Simulation summary

Compound & Symmetry & Theory & Result \\
\hline
FeCu6GeS8 & F-43m, #216 & DFT (r2SCAN) & mean Bader charge (Cu) 0.62 e; mean Bader charge (Fe) 1.15 e; mean Bader charge (Ge) 1.36 e; mean Bader charge (S) -0.78 e \\
C18H16Cl4N2O2 & P-1, #2 & r2SCAN+rVV10 & mean Bader charge (C) 0.17 e; mean Bader charge (H) 0.12 e; mean Bader charge (O) -1.20 e; mean Bader charge (N) -0.85 e; mean Bader charge (Cl) -0.23 e \\
In3Pt5 & Cmmm, #65 & DFT (r2SCAN) & mean Bader charge (Pt) -0.59 e; mean Bader charge (In) 0.99 e \\
CdSb2F8 & C2/m, #12 & r2SCAN+rVV10 & mean Bader charge (Cd) 1.55 e; mean Bader charge (Sb) 2.26 e; mean Bader charge (F) -0.76 e \\